Relaxed structures from a DFT study of atomic H adsorbed on Al-terminated γ-TiAl(110) precovered with 6.6 H per nm²

They can include metastable forms and reference structures, such as a clean host or a free molecule. Learned potentials proposed many of the starting structures, and made any amorphous part.

A slab (Al48H9Ti36), relaxed in rev-vdW-DF2 with the first 48 atoms held:
93
Lattice="12.1905 0 0 -4.0635 11.2331 0 0 0 22.5" pbc="T T F"
Al 0 1.404 6
Al 4.064 1.404 6
Al 8.127 1.404 6
Al 0 4.212 6
Al 4.064 4.212 6
Al 8.127 4.212 6
Al 0 7.021 6
Al 4.064 7.021 6
Al 8.127 7.021 6
Al 0 9.829 6
Al 4.064 9.829 6
Al 8.127 9.829 6
Ti 2.032 0 7.404
Ti 6.095 0 7.404
Ti 10.159 0 7.404
Ti 2.032 2.808 7.404
Ti 6.095 2.808 7.404
Ti 10.159 2.808 7.404
Ti -2.032 5.617 7.404
Ti 2.032 5.617 7.404
Ti 6.095 5.617 7.404
Ti -2.032 8.425 7.404
Ti 2.032 8.425 7.404
Ti 6.095 8.425 7.404
Al 0 1.404 8.808
Al 4.064 1.404 8.808
Al 8.127 1.404 8.808
Al 0 4.212 8.808
Al 4.064 4.212 8.808
Al 8.127 4.212 8.808
Al 0 7.021 8.808
Al 4.064 7.021 8.808
Al 8.127 7.021 8.808
Al 0 9.829 8.808
Al 4.064 9.829 8.808
Al 8.127 9.829 8.808
Ti 2.032 0 10.212
Ti 6.095 0 10.212
Ti 10.159 0 10.212
Ti 2.032 2.808 10.212
Ti 6.095 2.808 10.212
Ti 10.159 2.808 10.212
Ti -2.032 5.617 10.212
Ti 2.032 5.617 10.212
Ti 6.095 5.617 10.212
Ti -2.032 8.425 10.212
Ti 2.032 8.425 10.212
Ti 6.095 8.425 10.212
Al 0.03 1.423 11.613
Al 4.042 1.413 11.602
Al 8.117 1.383 11.633
Al 0 4.212 11.624
Al 4.089 4.241 11.617
Al 8.101 4.184 11.617
Al -0.03 7.002 11.614
Al 4.072 7.042 11.633
Al 8.149 7.012 11.602
Al -0.016 9.821 11.596
Al 4.063 9.829 11.641
Al 8.143 9.837 11.596
Ti -2.046 8.427 13.044
Ti -2.017 11.231 13.044
Ti 10.239 0.003 13.066
Ti 6.036 2.766 13.066
Ti 10.156 2.772 13.058
Ti 2.091 2.884 13.057
Ti 10.099 5.54 13.056
Ti 2.034 5.653 13.059
Ti 6.155 5.659 13.065
Ti 1.95 8.422 13.068
Ti 6.192 8.447 13.061
Ti 1.934 11.211 13.063
Al 8.107 1.334 14.3
Al 0 4.212 14.306
Al 4.083 7.091 14.3
H -2.028 9.829 14.315
Al 4.063 9.829 14.304
Al 3.923 1.417 14.385
H 5.769 1.371 14.354
H 10.495 1.399 14.355
Al 0.16 1.451 14.36
Al 8.006 4.135 14.365
H 9.881 4.149 14.355
H 2.311 4.276 14.355
Al 4.184 4.291 14.366
Al -0.161 6.973 14.361
H 1.693 7.025 14.356
Al 8.267 7.008 14.384
H 6.421 7.055 14.353
Al -0.061 9.812 14.356
H 1.833 9.817 14.364
H 6.29 9.841 14.362
Al 8.188 9.846 14.354

A slab (Al48H9Ti36), relaxed in rev-vdW-DF2 with the first 48 atoms held:
93
Lattice="12.1905 0 0 -4.0635 11.2331 0 0 0 22.5" pbc="T T F"
Al 0 1.404 6
Al 4.064 1.404 6
Al 8.127 1.404 6
Al 0 4.212 6
Al 4.064 4.212 6
Al 8.127 4.212 6
Al 0 7.021 6
Al 4.064 7.021 6
Al 8.127 7.021 6
Al 0 9.829 6
Al 4.064 9.829 6
Al 8.127 9.829 6
Ti 2.032 0 7.404
Ti 6.095 0 7.404
Ti 10.159 0 7.404
Ti 2.032 2.808 7.404
Ti 6.095 2.808 7.404
Ti 10.159 2.808 7.404
Ti -2.032 5.617 7.404
Ti 2.032 5.617 7.404
Ti 6.095 5.617 7.404
Ti -2.032 8.425 7.404
Ti 2.032 8.425 7.404
Ti 6.095 8.425 7.404
Al 0 1.404 8.808
Al 4.064 1.404 8.808
Al 8.127 1.404 8.808
Al 0 4.212 8.808
Al 4.064 4.212 8.808
Al 8.127 4.212 8.808
Al 0 7.021 8.808
Al 4.064 7.021 8.808
Al 8.127 7.021 8.808
Al 0 9.829 8.808
Al 4.064 9.829 8.808
Al 8.127 9.829 8.808
Ti 2.032 0 10.212
Ti 6.095 0 10.212
Ti 10.159 0 10.212
Ti 2.032 2.808 10.212
Ti 6.095 2.808 10.212
Ti 10.159 2.808 10.212
Ti -2.032 5.617 10.212
Ti 2.032 5.617 10.212
Ti 6.095 5.617 10.212
Ti -2.032 8.425 10.212
Ti 2.032 8.425 10.212
Ti 6.095 8.425 10.212
Al 0.03 1.424 11.614
Al 4.042 1.413 11.603
Al 8.118 1.382 11.633
Al 0 4.213 11.625
Al 4.089 4.241 11.618
Al 8.101 4.184 11.617
Al -0.03 7.001 11.614
Al 4.072 7.042 11.633
Al 8.149 7.012 11.602
Al -0.016 9.82 11.597
Al 4.064 9.829 11.641
Al 8.143 9.838 11.596
Ti -2.046 8.428 13.045
Ti -2.016 11.23 13.045
Ti 10.24 0.004 13.066
Ti 6.038 2.765 13.065
Ti 10.153 2.773 13.06
Ti 2.091 2.883 13.057
Ti 10.098 5.542 13.056
Ti 2.036 5.652 13.061
Ti 6.153 5.659 13.064
Ti 1.953 8.421 13.067
Ti 6.193 8.447 13.061
Ti 1.936 11.21 13.062
Al 8.107 1.334 14.301
Al -0.001 4.212 14.306
Al 4.085 7.09 14.301
H -2.037 9.829 14.316
Al 4.064 9.829 14.305
Al 0.159 1.45 14.361
Al 3.925 1.416 14.385
H 5.774 1.37 14.353
H 10.492 1.401 14.355
Al 8.005 4.138 14.367
H 9.881 4.152 14.355
H 2.31 4.273 14.355
Al 4.185 4.287 14.367
Al -0.161 6.974 14.361
H 1.693 7.026 14.355
Al 8.264 7.009 14.384
H 6.414 7.054 14.352
Al -0.064 9.811 14.355
H 1.83 9.817 14.362
H 6.276 9.841 14.361
Al 8.185 9.848 14.354

A slab (Al48H9Ti36), relaxed in rev-vdW-DF2 with the first 48 atoms held:
93
Lattice="12.1905 0 0 -4.0635 11.2331 0 0 0 22.5" pbc="T T F"
Al 0 1.404 6
Al 4.064 1.404 6
Al 8.127 1.404 6
Al 0 4.212 6
Al 4.064 4.212 6
Al 8.127 4.212 6
Al 0 7.021 6
Al 4.064 7.021 6
Al 8.127 7.021 6
Al 0 9.829 6
Al 4.064 9.829 6
Al 8.127 9.829 6
Ti 2.032 0 7.404
Ti 6.095 0 7.404
Ti 10.159 0 7.404
Ti 2.032 2.808 7.404
Ti 6.095 2.808 7.404
Ti 10.159 2.808 7.404
Ti -2.032 5.617 7.404
Ti 2.032 5.617 7.404
Ti 6.095 5.617 7.404
Ti -2.032 8.425 7.404
Ti 2.032 8.425 7.404
Ti 6.095 8.425 7.404
Al 0 1.404 8.808
Al 4.064 1.404 8.808
Al 8.127 1.404 8.808
Al 0 4.212 8.808
Al 4.064 4.212 8.808
Al 8.127 4.212 8.808
Al 0 7.021 8.808
Al 4.064 7.021 8.808
Al 8.127 7.021 8.808
Al 0 9.829 8.808
Al 4.064 9.829 8.808
Al 8.127 9.829 8.808
Ti 2.032 0 10.212
Ti 6.095 0 10.212
Ti 10.159 0 10.212
Ti 2.032 2.808 10.212
Ti 6.095 2.808 10.212
Ti 10.159 2.808 10.212
Ti -2.032 5.617 10.212
Ti 2.032 5.617 10.212
Ti 6.095 5.617 10.212
Ti -2.032 8.425 10.212
Ti 2.032 8.425 10.212
Ti 6.095 8.425 10.212
Al -0.023 1.419 11.616
Al 4.067 1.409 11.628
Al 8.143 1.388 11.606
Al -0.004 4.213 11.621
Al 4.085 4.214 11.63
Al 8.111 4.21 11.604
Al -0.024 7.018 11.616
Al 4.062 7.017 11.632
Al 8.153 7.024 11.602
Al -0.006 9.844 11.617
Al 4.063 9.803 11.619
Al 8.131 9.84 11.601
Ti 10.102 2.825 13.04
Ti 10.122 5.595 13.04
Ti 6.173 8.411 13.046
Ti 1.995 0.042 13.061
Ti 2.025 2.826 13.072
Ti 6.151 2.768 13.06
Ti 2.008 5.617 13.077
Ti 6.151 5.641 13.055
Ti 1.979 8.411 13.076
Ti -2.032 8.476 13.059
Ti 2.084 11.21 13.061
Ti 6.104 11.193 13.052
Al 4.077 1.406 14.307
Al -0.044 4.211 14.314
H 9.921 4.21 14.335
Al 4.082 7.022 14.301
H 6.379 7.035 14.347
Al 4.068 9.757 14.328
H 6.02 9.795 14.338
Al 8.103 9.849 14.35
H -2.205 9.876 14.343
Al -0.042 9.886 14.336
Al -0.147 1.442 14.361
H 1.717 1.429 14.353
H 6.381 1.367 14.352
Al 8.248 1.363 14.373
H 2.318 4.22 14.361
Al 4.197 4.216 14.352
Al 8.038 4.207 14.374
Al -0.163 7.007 14.371
H 1.683 7.015 14.363
Al 8.251 7.03 14.371
H 1.851 9.821 14.356

A slab (Al48H9Ti36), relaxed in rev-vdW-DF2 with the first 48 atoms held:
93
Lattice="12.1905 0 0 -4.0635 11.2331 0 0 0 22.5" pbc="T T F"
Al 0 1.404 6
Al 4.064 1.404 6
Al 8.127 1.404 6
Al 0 4.212 6
Al 4.064 4.212 6
Al 8.127 4.212 6
Al 0 7.021 6
Al 4.064 7.021 6
Al 8.127 7.021 6
Al 0 9.829 6
Al 4.064 9.829 6
Al 8.127 9.829 6
Ti 2.032 0 7.404
Ti 6.095 0 7.404
Ti 10.159 0 7.404
Ti 2.032 2.808 7.404
Ti 6.095 2.808 7.404
Ti 10.159 2.808 7.404
Ti -2.032 5.617 7.404
Ti 2.032 5.617 7.404
Ti 6.095 5.617 7.404
Ti -2.032 8.425 7.404
Ti 2.032 8.425 7.404
Ti 6.095 8.425 7.404
Al 0 1.404 8.808
Al 4.064 1.404 8.808
Al 8.127 1.404 8.808
Al 0 4.212 8.808
Al 4.064 4.212 8.808
Al 8.127 4.212 8.808
Al 0 7.021 8.808
Al 4.064 7.021 8.808
Al 8.127 7.021 8.808
Al 0 9.829 8.808
Al 4.064 9.829 8.808
Al 8.127 9.829 8.808
Ti 2.032 0 10.212
Ti 6.095 0 10.212
Ti 10.159 0 10.212
Ti 2.032 2.808 10.212
Ti 6.095 2.808 10.212
Ti 10.159 2.808 10.212
Ti -2.032 5.617 10.212
Ti 2.032 5.617 10.212
Ti 6.095 5.617 10.212
Ti -2.032 8.425 10.212
Ti 2.032 8.425 10.212
Ti 6.095 8.425 10.212
Al 0.001 1.408 11.635
Al 4.097 1.408 11.611
Al 8.094 1.392 11.603
Al -0.004 4.189 11.619
Al 4.072 4.235 11.618
Al 8.128 4.214 11.596
Al -0.033 7.018 11.61
Al 4.064 7.017 11.634
Al 8.159 7.032 11.604
Al 0.001 9.83 11.612
Al 4.073 9.8 11.621
Al 8.119 9.858 11.621
Ti 2.088 0.041 13.062
Ti 10.084 0.015 13.057
Ti 2.098 2.819 13.071
Ti 10.065 2.78 13.05
Ti 6.101 2.854 13.056
Ti 1.951 5.606 13.071
Ti 6.17 5.644 13.054
Ti 10.145 5.574 13.051
Ti 1.98 8.385 13.059
Ti 6.175 8.409 13.06
Ti -2.049 8.486 13.054
Ti 2.053 11.173 13.053
Al -0.013 1.421 14.295
Al -0.015 4.137 14.325
H 6.273 4.249 14.338
H 10.219 4.173 14.333
Al 4.114 4.286 14.33
Al 4.077 7.008 14.295
Al 0.004 9.828 14.33
H 2.227 9.774 14.346
H -2.235 9.884 14.346
H 2.397 1.427 14.359
Al 4.236 1.404 14.375
Al 7.984 1.386 14.378
H 9.836 1.401 14.35
H 2.217 4.22 14.366
Al 8.154 4.215 14.359
Al -0.16 7.018 14.372
H 1.692 7.002 14.361
H 6.439 7.02 14.352
Al 8.281 7.039 14.38
Al 4.149 9.749 14.352
Al 8.046 9.912 14.354

A slab (Al48H10Ti36), relaxed in rev-vdW-DF2 with the first 48 atoms held:
94
Lattice="12.1905 0 0 -4.0635 11.2331 0 0 0 22.5" pbc="T T F"
Al 0 1.404 6
Al 4.064 1.404 6
Al 8.127 1.404 6
Al 0 4.212 6
Al 4.064 4.212 6
Al 8.127 4.212 6
Al 0 7.021 6
Al 4.064 7.021 6
Al 8.127 7.021 6
Al 0 9.829 6
Al 4.064 9.829 6
Al 8.127 9.829 6
Ti 2.032 0 7.404
Ti 6.095 0 7.404
Ti 10.159 0 7.404
Ti 2.032 2.808 7.404
Ti 6.095 2.808 7.404
Ti 10.159 2.808 7.404
Ti -2.032 5.617 7.404
Ti 2.032 5.617 7.404
Ti 6.095 5.617 7.404
Ti -2.032 8.425 7.404
Ti 2.032 8.425 7.404
Ti 6.095 8.425 7.404
Al 0 1.404 8.808
Al 4.064 1.404 8.808
Al 8.127 1.404 8.808
Al 0 4.212 8.808
Al 4.064 4.212 8.808
Al 8.127 4.212 8.808
Al 0 7.021 8.808
Al 4.064 7.021 8.808
Al 8.127 7.021 8.808
Al 0 9.829 8.808
Al 4.064 9.829 8.808
Al 8.127 9.829 8.808
Ti 2.032 0 10.212
Ti 6.095 0 10.212
Ti 10.159 0 10.212
Ti 2.032 2.808 10.212
Ti 6.095 2.808 10.212
Ti 10.159 2.808 10.212
Ti -2.032 5.617 10.212
Ti 2.032 5.617 10.212
Ti 6.095 5.617 10.212
Ti -2.032 8.425 10.212
Ti 2.032 8.425 10.212
Ti 6.095 8.425 10.212
Al 0.006 1.434 11.617
Al 4.062 1.402 11.595
Al 8.115 1.376 11.616
Al 0 4.212 11.635
Al 4.1 4.226 11.601
Al 8.092 4.198 11.603
Al -0.012 6.992 11.616
Al 8.126 7.019 11.595
Al 4.069 7.05 11.617
Al -0.035 9.814 11.604
Al 4.064 9.829 11.634
Al 8.164 9.843 11.601
Ti 6.109 5.671 13.05
Ti 10.241 0.014 13.064
Ti 2.045 0.055 13.05
Ti 6.084 2.749 13.054
Ti 10.087 2.795 13.068
Ti 2.129 2.855 13.055
Ti 2.114 5.631 13.064
Ti 10.076 5.57 13.062
Ti -2.043 8.366 13.055
Ti 1.961 8.411 13.068
Ti 6.192 8.471 13.054
Ti 1.95 11.186 13.062
Al 8.074 1.315 14.325
H 5.912 1.356 14.341
Al 0.012 1.493 14.319
H 1.974 1.456 14.335
Al -0.001 4.208 14.29
Al -0.053 6.932 14.325
H -2.215 6.972 14.342
Al 4.077 7.109 14.319
H 6.042 7.073 14.335
Al 4.063 9.824 14.29
Al 4.034 1.402 14.356
H 9.974 1.394 14.363
H 2.377 4.241 14.357
Al 4.225 4.243 14.373
Al 7.943 4.184 14.378
H 9.771 4.183 14.356
H 1.846 7.01 14.362
Al 8.097 7.019 14.355
Al -0.183 9.8 14.378
H 1.645 9.8 14.356
H 6.442 9.858 14.356
Al 8.288 9.859 14.373

A slab (Al48H10Ti36), relaxed in rev-vdW-DF2 with the first 48 atoms held:
94
Lattice="12.1905 0 0 -4.0635 11.2331 0 0 0 22.5" pbc="T T F"
Al 0 1.404 6
Al 4.064 1.404 6
Al 8.127 1.404 6
Al 0 4.212 6
Al 4.064 4.212 6
Al 8.127 4.212 6
Al 0 7.021 6
Al 4.064 7.021 6
Al 8.127 7.021 6
Al 0 9.829 6
Al 4.064 9.829 6
Al 8.127 9.829 6
Ti 2.032 0 7.404
Ti 6.095 0 7.404
Ti 10.159 0 7.404
Ti 2.032 2.808 7.404
Ti 6.095 2.808 7.404
Ti 10.159 2.808 7.404
Ti -2.032 5.617 7.404
Ti 2.032 5.617 7.404
Ti 6.095 5.617 7.404
Ti -2.032 8.425 7.404
Ti 2.032 8.425 7.404
Ti 6.095 8.425 7.404
Al 0 1.404 8.808
Al 4.064 1.404 8.808
Al 8.127 1.404 8.808
Al 0 4.212 8.808
Al 4.064 4.212 8.808
Al 8.127 4.212 8.808
Al 0 7.021 8.808
Al 4.064 7.021 8.808
Al 8.127 7.021 8.808
Al 0 9.829 8.808
Al 4.064 9.829 8.808
Al 8.127 9.829 8.808
Ti 2.032 0 10.212
Ti 6.095 0 10.212
Ti 10.159 0 10.212
Ti 2.032 2.808 10.212
Ti 6.095 2.808 10.212
Ti 10.159 2.808 10.212
Ti -2.032 5.617 10.212
Ti 2.032 5.617 10.212
Ti 6.095 5.617 10.212
Ti -2.032 8.425 10.212
Ti 2.032 8.425 10.212
Ti 6.095 8.425 10.212
Al 0.037 1.417 11.616
Al 4.044 1.422 11.598
Al 8.111 1.372 11.637
Al -0.002 4.205 11.624
Al 8.1 4.181 11.618
Al 4.092 4.251 11.618
Al -0.032 6.993 11.608
Al 8.157 7.016 11.606
Al 4.068 7.054 11.639
Al -0.019 9.822 11.587
Al 8.159 9.838 11.603
Al 4.049 9.827 11.656
Ti 2.094 2.893 13.046
Ti 6.039 2.767 13.059
Ti 10.15 2.753 13.059
Ti 10.094 5.526 13.051
Ti 2.031 5.663 13.052
Ti 6.162 5.675 13.068
Ti -1.993 8.435 13.05
Ti 1.859 8.433 13.097
Ti 6.211 8.454 13.068
Ti -1.964 11.224 13.052
Ti 1.854 11.2 13.093
Ti 6.186 11.227 13.069
Al 8.089 1.31 14.296
Al 0 4.201 14.301
H 2.302 4.283 14.341
Al 4.07 7.116 14.295
H -1.916 9.828 14.331
Al 4.046 9.826 14.298
Al 0.191 1.443 14.363
H 5.761 1.383 14.365
H 10.531 1.388 14.354
Al 3.917 1.452 14.386
Al 8.005 4.13 14.367
H 9.877 4.135 14.351
Al 4.182 4.303 14.36
Al -0.176 6.942 14.364
H 1.669 7.019 14.372
Al 8.299 7.015 14.389
H 6.455 7.063 14.358
H 1.742 9.817 14.399
H 6.371 9.842 14.372
Al 8.232 9.849 14.365
Al -0.074 9.818 14.759
H -0.098 9.807 16.363

A slab (Al48H10Ti36), relaxed in rev-vdW-DF2 with the first 48 atoms held:
94
Lattice="12.1905 0 0 -4.0635 11.2331 0 0 0 22.5" pbc="T T F"
Al 0 1.404 6
Al 4.064 1.404 6
Al 8.127 1.404 6
Al 0 4.212 6
Al 4.064 4.212 6
Al 8.127 4.212 6
Al 0 7.021 6
Al 4.064 7.021 6
Al 8.127 7.021 6
Al 0 9.829 6
Al 4.064 9.829 6
Al 8.127 9.829 6
Ti 2.032 0 7.404
Ti 6.095 0 7.404
Ti 10.159 0 7.404
Ti 2.032 2.808 7.404
Ti 6.095 2.808 7.404
Ti 10.159 2.808 7.404
Ti -2.032 5.617 7.404
Ti 2.032 5.617 7.404
Ti 6.095 5.617 7.404
Ti -2.032 8.425 7.404
Ti 2.032 8.425 7.404
Ti 6.095 8.425 7.404
Al 0 1.404 8.808
Al 4.064 1.404 8.808
Al 8.127 1.404 8.808
Al 0 4.212 8.808
Al 4.064 4.212 8.808
Al 8.127 4.212 8.808
Al 0 7.021 8.808
Al 4.064 7.021 8.808
Al 8.127 7.021 8.808
Al 0 9.829 8.808
Al 4.064 9.829 8.808
Al 8.127 9.829 8.808
Ti 2.032 0 10.212
Ti 6.095 0 10.212
Ti 10.159 0 10.212
Ti 2.032 2.808 10.212
Ti 6.095 2.808 10.212
Ti 10.159 2.808 10.212
Ti -2.032 5.617 10.212
Ti 2.032 5.617 10.212
Ti 6.095 5.617 10.212
Ti -2.032 8.425 10.212
Ti 2.032 8.425 10.212
Ti 6.095 8.425 10.212
Al -0.013 1.385 11.605
Al 4.065 1.422 11.619
Al 8.133 1.408 11.6
Al -0.025 4.204 11.603
Al 4.059 4.205 11.628
Al 8.155 4.232 11.614
Al 0.024 7.026 11.601
Al 4.034 7.002 11.616
Al 8.129 7.029 11.628
Al 0.009 9.848 11.603
Al 4.056 9.823 11.601
Al 8.123 9.812 11.619
Ti 2.054 0.003 13.061
Ti 6.141 0.033 13.053
Ti 1.966 2.786 13.056
Ti 6.173 2.838 13.065
Ti 10.163 2.775 13.054
Ti 1.968 5.562 13.056
Ti 6.09 5.619 13.068
Ti -1.976 5.667 13.051
Ti -1.95 8.445 13.052
Ti 6.037 8.398 13.071
Ti 2.03 8.454 13.053
Ti 6.091 11.195 13.056
Al -0.063 1.354 14.339
H 1.787 1.388 14.347
H 5.964 1.429 14.337
Al 8.113 1.404 14.346
H 9.985 1.367 14.329
Al 4.046 1.451 14.318
H 1.708 4.17 14.348
Al 4.037 4.18 14.298
Al 8.145 7.049 14.297
H -1.745 7.058 14.347
H -2.186 9.835 14.342
Al 4.001 9.826 14.347
H 5.848 9.808 14.348
Al 8.1 9.781 14.318
Al -0.007 9.88 14.337
H 1.873 9.867 14.324
Al -0.142 4.192 14.377
H 6.407 4.234 14.36
Al 8.271 4.263 14.358
Al 0.119 7.04 14.374
Al 3.896 6.97 14.362
H 5.744 7.004 14.359

A slab (Al48H10Ti36), relaxed in rev-vdW-DF2 with the first 48 atoms held:
94
Lattice="12.1905 0 0 -4.0635 11.2331 0 0 0 22.5" pbc="T T F"
Al 0 1.404 6
Al 4.064 1.404 6
Al 8.127 1.404 6
Al 0 4.212 6
Al 4.064 4.212 6
Al 8.127 4.212 6
Al 0 7.021 6
Al 4.064 7.021 6
Al 8.127 7.021 6
Al 0 9.829 6
Al 4.064 9.829 6
Al 8.127 9.829 6
Ti 2.032 0 7.404
Ti 6.095 0 7.404
Ti 10.159 0 7.404
Ti 2.032 2.808 7.404
Ti 6.095 2.808 7.404
Ti 10.159 2.808 7.404
Ti -2.032 5.617 7.404
Ti 2.032 5.617 7.404
Ti 6.095 5.617 7.404
Ti -2.032 8.425 7.404
Ti 2.032 8.425 7.404
Ti 6.095 8.425 7.404
Al 0 1.404 8.808
Al 4.064 1.404 8.808
Al 8.127 1.404 8.808
Al 0 4.212 8.808
Al 4.064 4.212 8.808
Al 8.127 4.212 8.808
Al 0 7.021 8.808
Al 4.064 7.021 8.808
Al 8.127 7.021 8.808
Al 0 9.829 8.808
Al 4.064 9.829 8.808
Al 8.127 9.829 8.808
Ti 2.032 0 10.212
Ti 6.095 0 10.212
Ti 10.159 0 10.212
Ti 2.032 2.808 10.212
Ti 6.095 2.808 10.212
Ti 10.159 2.808 10.212
Ti -2.032 5.617 10.212
Ti 2.032 5.617 10.212
Ti 6.095 5.617 10.212
Ti -2.032 8.425 10.212
Ti 2.032 8.425 10.212
Ti 6.095 8.425 10.212
Al 0.007 1.436 11.619
Al 4.057 1.381 11.602
Al 8.12 1.397 11.603
Al 0.002 4.23 11.646
Al 4.09 4.203 11.597
Al 8.094 4.204 11.602
Al -0.005 7.003 11.646
Al 4.094 7.029 11.599
Al 8.099 7.031 11.601
Al -0.011 9.796 11.62
Al 4.067 9.838 11.601
Al 8.129 9.85 11.603
Ti 6.081 2.732 13.034
Ti 6.088 5.617 13.011
Ti 6.11 8.502 13.035
Ti 2.038 11.179 13.045
Ti 10.195 0.059 13.05
Ti 2.12 2.824 13.073
Ti 10.104 2.843 13.067
Ti 2.16 5.614 13.082
Ti 10.019 5.619 13.091
Ti -2.103 8.407 13.078
Ti 2.105 8.39 13.061
Ti -2.01 11.227 13.072
Al 4.051 1.344 14.344
H 5.92 1.337 14.32
H 1.867 1.415 14.342
Al 8.061 1.378 14.335
H 9.912 1.435 14.34
Al -0.024 1.491 14.323
Al -0.002 4.263 14.291
Al -0.008 6.971 14.291
Al -0.03 9.745 14.322
H 1.862 9.787 14.339
Al 4.057 9.855 14.332
H 5.942 9.895 14.317
Al 8.065 9.887 14.347
H 2.415 4.212 14.367
Al 4.253 4.185 14.379
Al 7.909 4.184 14.378
H 9.736 4.21 14.366
H -2.449 7.026 14.37
H 2.42 7.017 14.364
Al 4.256 7.048 14.374
Al 7.913 7.048 14.383
H -2.281 9.83 14.35

A slab (Al48H10Ti36), relaxed in rev-vdW-DF2 with the first 48 atoms held:
94
Lattice="12.1905 0 0 -4.0635 11.2331 0 0 0 22.5" pbc="T T F"
Al 0 1.404 6
Al 4.064 1.404 6
Al 8.127 1.404 6
Al 0 4.212 6
Al 4.064 4.212 6
Al 8.127 4.212 6
Al 0 7.021 6
Al 4.064 7.021 6
Al 8.127 7.021 6
Al 0 9.829 6
Al 4.064 9.829 6
Al 8.127 9.829 6
Ti 2.032 0 7.404
Ti 6.095 0 7.404
Ti 10.159 0 7.404
Ti 2.032 2.808 7.404
Ti 6.095 2.808 7.404
Ti 10.159 2.808 7.404
Ti -2.032 5.617 7.404
Ti 2.032 5.617 7.404
Ti 6.095 5.617 7.404
Ti -2.032 8.425 7.404
Ti 2.032 8.425 7.404
Ti 6.095 8.425 7.404
Al 0 1.404 8.808
Al 4.064 1.404 8.808
Al 8.127 1.404 8.808
Al 0 4.212 8.808
Al 4.064 4.212 8.808
Al 8.127 4.212 8.808
Al 0 7.021 8.808
Al 4.064 7.021 8.808
Al 8.127 7.021 8.808
Al 0 9.829 8.808
Al 4.064 9.829 8.808
Al 8.127 9.829 8.808
Ti 2.032 0 10.212
Ti 6.095 0 10.212
Ti 10.159 0 10.212
Ti 2.032 2.808 10.212
Ti 6.095 2.808 10.212
Ti 10.159 2.808 10.212
Ti -2.032 5.617 10.212
Ti 2.032 5.617 10.212
Ti 6.095 5.617 10.212
Ti -2.032 8.425 10.212
Ti 2.032 8.425 10.212
Ti 6.095 8.425 10.212
Al -0.004 1.387 11.619
Al 4.073 1.423 11.603
Al 8.119 1.398 11.602
Al -0.013 4.194 11.605
Al 4.064 4.23 11.619
Al 8.134 4.216 11.6
Al -0.025 7.012 11.603
Al 4.059 7.013 11.629
Al 8.155 7.041 11.614
Al 0.024 9.834 11.601
Al 4.034 9.81 11.617
Al 8.13 9.837 11.628
Ti 2.115 0.02 13.051
Ti 6.094 0.029 13.053
Ti 2.057 2.811 13.058
Ti 6.143 2.842 13.051
Ti 10.157 2.769 13.056
Ti 1.966 5.595 13.056
Ti 6.175 5.648 13.063
Ti 10.163 5.584 13.054
Ti 1.966 8.369 13.056
Ti 6.091 8.428 13.069
Ti -1.975 8.475 13.051
Ti 6.036 11.206 13.07
Al -0.028 1.356 14.319
H 1.867 1.41 14.338
H 5.93 1.444 14.321
Al 8.062 1.402 14.348
H 9.901 1.383 14.347
Al 4.056 1.457 14.336
Al -0.065 4.162 14.34
H 1.779 4.195 14.345
H 5.955 4.239 14.333
Al 8.111 4.213 14.346
H 9.976 4.175 14.327
Al 4.044 4.26 14.318
H 1.707 6.978 14.349
Al 4.039 6.988 14.298
H -1.744 9.866 14.346
Al 8.146 9.859 14.297
Al -0.142 7 14.377
H 6.41 7.043 14.359
Al 8.273 7.072 14.359
Al 0.119 9.849 14.375
Al 3.895 9.778 14.362
H 5.741 9.812 14.36

A slab (Al48H9Ti36), relaxed in rev-vdW-DF2 with the first 48 atoms held:
93
Lattice="12.1905 0 0 -4.0635 11.2331 0 0 0 22.5" pbc="T T F"
Al 0 1.404 6
Al 4.064 1.404 6
Al 8.127 1.404 6
Al 0 4.212 6
Al 4.064 4.212 6
Al 8.127 4.212 6
Al 0 7.021 6
Al 4.064 7.021 6
Al 8.127 7.021 6
Al 0 9.829 6
Al 4.064 9.829 6
Al 8.127 9.829 6
Ti 2.032 0 7.404
Ti 6.095 0 7.404
Ti 10.159 0 7.404
Ti 2.032 2.808 7.404
Ti 6.095 2.808 7.404
Ti 10.159 2.808 7.404
Ti -2.032 5.617 7.404
Ti 2.032 5.617 7.404
Ti 6.095 5.617 7.404
Ti -2.032 8.425 7.404
Ti 2.032 8.425 7.404
Ti 6.095 8.425 7.404
Al 0 1.404 8.808
Al 4.064 1.404 8.808
Al 8.127 1.404 8.808
Al 0 4.212 8.808
Al 4.064 4.212 8.808
Al 8.127 4.212 8.808
Al 0 7.021 8.808
Al 4.064 7.021 8.808
Al 8.127 7.021 8.808
Al 0 9.829 8.808
Al 4.064 9.829 8.808
Al 8.127 9.829 8.808
Ti 2.032 0 10.212
Ti 6.095 0 10.212
Ti 10.159 0 10.212
Ti 2.032 2.808 10.212
Ti 6.095 2.808 10.212
Ti 10.159 2.808 10.212
Ti -2.032 5.617 10.212
Ti 2.032 5.617 10.212
Ti 6.095 5.617 10.212
Ti -2.032 8.425 10.212
Ti 2.032 8.425 10.212
Ti 6.095 8.425 10.212
Al 0.003 1.433 11.617
Al 4.058 1.383 11.608
Al 8.123 1.4 11.607
Al 4.077 4.201 11.61
Al 8.102 4.203 11.606
Al -0.007 7.006 11.646
Al 4.096 7.028 11.602
Al 8.1 7.026 11.604
Al -0.01 9.799 11.621
Al 4.068 9.84 11.604
Al 8.127 9.845 11.605
Al 0.005 4.233 11.652
Ti 10.198 0.05 13.05
Ti 6.091 2.74 13.033
Ti 6.094 5.606 13.009
Ti 6.106 8.494 13.041
Ti 2.106 2.805 13.057
Ti 10.127 2.842 13.075
Ti 2.162 5.637 13.069
Ti 10.032 5.618 13.099
Ti -2.101 8.409 13.08
Ti 2.103 8.401 13.057
Ti -2.014 11.222 13.07
Ti 2.041 11.187 13.051
H 5.891 1.348 14.322
H 1.832 1.402 14.331
Al 4.034 1.363 14.348
Al 8.065 1.379 14.338
H 9.915 1.427 14.339
Al -0.03 1.478 14.335
Al 0.077 4.264 14.312
Al -0.003 6.983 14.296
Al -0.034 9.754 14.328
H 1.855 9.793 14.342
Al 4.056 9.854 14.335
H 5.939 9.889 14.321
Al 4.117 4.179 14.353
Al 7.919 4.183 14.39
H 9.755 4.209 14.377
H -2.446 7.028 14.373
H 2.386 7.033 14.361
Al 4.238 7.03 14.373
Al 7.916 7.042 14.388
H -2.284 9.828 14.351
Al 8.062 9.879 14.351
